Simulation summary

Crystal & Symmetry & Case & Theory & Remark & Result \\
\hline
AlN(10$\bar{1}$0) with one OH on each surface Al atom and one H on each surface N atom & - & Hf atom (bonded to 4 Cl, and to 2 O of the surface) of intact adsorbed HfCl4, areal coverage of 1.08 per square nanometer & PBEsol ΔSCF on r2SCAN+rVV10 geometries & not checked against measurements; the surface is metastable, as it has a lower form; less sure for a transition metal in a compound & core-level Hf 4f7/2 binding-energy shift (relative to Hf bonded to 4 Cl in gaseous HfCl4) -2.41 eV \\
amorphous In-Ga-Zn oxide (In:Ga:Zn = 4:1:1) & - & O atom (bonded to 3 In and 1 Ga; 2.41 Å from the defect) at an O vacancy (charge 0; the missing O was bonded to 2 In and 1 Ga; nearest metals In at 1.6 Å, In at 1.8 Å, Ga at 2.8 Å, In at 3.2 Å and In at 3.9 Å) & LAK on r2SCAN geometries & such values missed their lab check; a learned potential made the glass; includes a lasting rearrangement of the glass & quadrupole coupling C_Q of ¹⁷O 3.17 MHz \\
bare Cu(111) & - & reaction Hf(NO3)4 → HfN4O12* (with its ring open) at a full inhibitor layer of acetic acid (bound by AcOH → C2H3O2* + ½ H2; 6.7 per nm²), less one molecule per cell,, 1.48 nm² cell, gas at 10 Pa & transition-state theory on r2SCAN+rVV10 & not checked against measurements; the inhibitors move aside, over an unknown barrier; the top may be a constrained point on the way into the layer; with estimated vibrations & log10 of the net rate per site in s⁻¹, ignoring competing reactions (150 °C) 4.1; log10 of the net rate per site in s⁻¹, ignoring competing reactions (250 °C) 4.0; log10 of the net rate per site in s⁻¹, ignoring competing reactions (350 °C) 3.9 \\
adsorbed W(CO)$_{6}$ on an unsupported MoS$_{2}$ monolayer & - & molecularly adsorbed at 0.72 per nm² & rev-vdW-DF2//r2SCAN+rVV10 & not checked against measurements & adsorption energy (negative if bound) -0.33 eV \\
silicon & - & nickel–sulfur defect pair ($\mathrm{Ni_{i}}$–$\mathrm{S_{Si}}$), N↑ − N↓ equivalent to 0 μB at q = 0 and 1 μB at q = -1, higher-lying local minimum at q = 0 & HISS & it has rearranged away from the named sites; such values missed their lab check & vertical emission energy if radiative (electron capture at charge 0) 0.40 eV; vertical photoionization energy (electron release from charge -1) 0.67 eV; vertical emission energy if radiative (hole capture at charge -1) 0.76 eV; vertical photoionization energy (hole release from charge 0) 1.02 eV \\
alpha-quartz SiO2 & P3221 & Cr on Si's site, charge -1, spin 3/2, about C2 symmetry, nucleus: O with 2 Si at 1.61 to 1.63 Å, 4.4 Å from the atom with the most spin, mean of 2 alike & PBEsol on HSE06 geometries & - & isotropic ¹⁷O hyperfine coupling a -0.93 MHz; axial ¹⁷O hyperfine coupling b (A∥ = a + 2b) -0.23 MHz; quadrupole coupling eQVzz/h of ¹⁷O -4.73 MHz; net spin on the atom (in its Voronoi cell) 0.003 electrons \\
O$_{2}$* → 2 O* step over Ir(111) with ethylcyclopentadienyl (EtCp) preadsorbed at 1.9 ligands/nm² & - & surface cell area 1.61 nm² & harmonic transition-state theory on RPBE//rev-vdW-DF2 & any barrier to entering the layer is left out & log10 of the reaction probability per collision from the gas (300 °C, if the layer doesn't block it) 0.0 \\
amorphous In-Ga-Zn-O (In:Ga:Zn = 1:1:4) & - & Zn atom (bonded to 4 O; 2.62 Å from the defect) at an O vacancy holding two H (charge +2; as one H on metal and a hydroxyl; the missing O was bonded to 2 Ga and 1 Zn; nearest metals Ga at 1.8 Å, Zn at 1.9 Å, Ga at 2.0 Å, Ga at 3.2 Å and Ga at 3.4 Å) & r²SCAN & not checked against measurements; a learned potential made the glass; without the cell's charged background, about 0.2 eV higher per unit of positive charge; with the core hole its sign may differ & initial-state Zn 1s binding-energy shift (relative to its element's mean in the defect-free film) 0.09 eV; initial-state Zn 1s binding-energy shift (relative to the same atom without the defect) 0.14 eV \\
bare tungsten(110) & - & reaction Hf(OtBu)4 → Hf(OtBu)3* + OtBu* (Hf(OtBu)4 = tetrakis(tert-butoxo)hafnium) at a full inhibitor layer of acetylacetone (enol) (bound by Hacac → C5H7O2* + ½ H2; 2.7 per nm²), surface cell area 1.48 nm², p = 10 Pa & transition-state theory on optB88-vdW//r2SCAN+rVV10 & not checked against measurements; from a constrained structure, not a true saddle; the inhibitors move aside, over an unknown barrier; with estimated vibrations & log10 of the rate constant of the reaction from the adsorbed state in s⁻¹ (250 °C) -33.8 \\
(110) face of bare molybdenum & - & ordered monolayer of the phosphonic acid C8H19O3P (R-PO(OH)2 → RPO3H* + ½ H2, R = octyl), coverage 4.77 molecules nm⁻², 1 per surface cell & rev-vdW-DF2 & this kind of calculation missed its lab check & monolayer thickness (from the uncoated surface's top atom to the molecules', not counting H) 11.6 Å \\
amorphous In-Ga-Zn oxide (In:Ga:Zn = 1:2:1) & - & O atom (bonded to 1 In and 2 Ga; 3.36 Å from the defect) at interstitial H (charge -1; as H on metal; nearest metals Zn at 1.6 Å, In at 1.9 Å, Ga at 2.8 Å, In at 2.9 Å and In at 2.9 Å) & HSE06 on r2SCAN geometries & such values missed their lab check; a learned potential made the glass; usually not the lowest form at this charge & quadrupole coupling C_Q of ¹⁷O 5.41 MHz \\
gaseous GaMe3(NH3) & - & name: amminetrimethylgallium & binary-encounter-Bethe (BEB) theory on Hartree-Fock orbitals with an ωB97M-V threshold & not checked against measurements & electron-impact ionization rate coefficient (Maxwellian electrons, kT = 2 eV) 5.7e-16 m³/s; electron-impact ionization rate coefficient (Maxwellian electrons, kT = 3 eV) 3.9e-15 m³/s; electron-impact ionization rate coefficient (Maxwellian electrons, kT = 5 eV) 2.3e-14 m³/s; electron-impact ionization rate coefficient (Maxwellian electrons, kT = 10 eV) 1.1e-13 m³/s \\